Compound	Space group	Method	Magnetic moment per atom [Bohr magnetons per atom]
trigonal Hf₄Hg₃TlN₂	P3̄m1	DFT (r2SCAN)	0.00
orthorhombic Ta₂NbVC₄	Pmmn	DFT (r2SCAN)	0.00